Computed values

formula	symmetry	method	remark	energy of formation [eV per atom]
BiSbTe3	C2/m, #12	LDA	doubtful: it includes the strain energy of another functional's geometry	-0.15